DFT results

formula & symmetry & system & theory & remark & result & experiment \\
\hline
Co$_2$Np & Fd-3m & - & LDA & - & formation energy per atom 0.0 eV/atom & - \\
FeNbBC & P4/nmm & - & LDA & - & net spin moment 0.4 μB per atom & - \\
La$_3$O$_4$At & P4/mmm & - & PET-MAD-S 1.6 (machine-learned potential) & without LO-TO splitting & maximum zone-center phonon frequency (no LO-TO splitting) 481 cm-1 & - \\
Sc$_2$TlRbS$_4$ & P-6m2 & - & rSCAN & - & calculated E$_g$ 1.7 eV & - \\
Be2Hg2ZnTe5 & I-4m2 & - & PBEsol & - & stiffness matrix element C13 40.72 GPa; stiffness matrix element C33 73.91 GPa; stiffness matrix element C44 27.94 GPa; Poisson's ratio (Voigt–Reuss–Hill average) 0.308; isotropic aggregate V$_P$ 3.457 km s⁻¹; polycrystalline shear wave velocity 1.822 km s⁻¹ & - \\
Na9PTe3 & Pm-3m & - & DD-RSH-CAM & - & calculated minimum direct energy gap 1.832 eV & - \\
PbO & P6$_3$mc & - & rev-vdW-DF2 & - & B$_0$ 27 GPa & PbO (phase not stated): bulk modulus 23.1 GPa \\
PtSnO$_4$ & Cmmm & -0.75% (100) biaxial strain & r2SCAN & - & a-axis length 6.557 Å; cell length b 6.550 Å; lattice parameter c 3.174 Å; volumetric mass density 9.204 g/cc; avg. NN distance r$_{NN}$ 2.005 Å; smallest first-neighbour distance of platinum 1.993 Å & - \\